When a Sb_Te center in Bi2STeCl2 (space group P3m1, No. 156) (25% Sb-doped) is calculated with PBEsol+D3(BJ) (remark: doubtful: the moment doesn't fit the electron count, so bands are partly filled on this k-mesh), the net spin moment of the cell is 0.555 μB and the largest spin moment on one atom is 0.103 μB. When a Sn_Ta center in M-type gadolinium orthotantalate (space group C2/c, No. 15) (1 of 4 replaced) is calculated with r²SCAN, the net spin moment of the cell is 27 μB and the largest spin moment on one atom is 6.927 μB. When Te substituting for Ag in Ag2HgSnSe4 (space group Pmn21) (1 in 8) is calculated with PBEsol (remark: doubtful: the moment doesn't fit the electron count, so bands are partly filled on this k-mesh), the net spin moment of the cell is 0.750 μB and the largest spin moment on one atom is 0.219 μB. We ran HSE06 on a Cu_Ca center in calcium difluoride (space group Fm-3m, No. 225) (1 of 16 replaced) and found that its net spin moment of the cell is 1 μB and its largest spin moment on one atom is 0.856 μB.